With harmonic transition-state theory on r2SCAN+rVV10//rev-vdW-DF2, we obtain for CO2* → CO* + O* on the Si-terminated NiSi2(111) surface (remark: the same calculation in rev-vdW-DF2 missed its lab check on barriers) a log10 of the forward rate constant in s⁻¹ (200 °C) of 6.7, a log10 of the forward rate constant in s⁻¹ (300 °C) of 8.1, a log10 of the forward rate constant in s⁻¹ (400 °C) of 9.1, a log10 of the backward rate constant in s⁻¹ (300 °C, per site at unit coverages) of 12.2 and a log10 of the reaction probability per collision from the gas (300 °C) of -5.8. Calculations on substitutional B next to substitutional Be in diamond (carbon) (charge 0, nearly C3v symmetry, atom: the defect's B, with 3 C and 1 Be as neighbours) with r²SCAN yield a single-atom (Einstein) wavenumber (stiffest axis, with all other atoms held) of 1040 cm-1, a single-atom (Einstein) wavenumber (middle axis, with all other atoms held) of 1032 cm-1 and a single-atom (Einstein) wavenumber (softest axis, with all other atoms held) of 663 cm-1.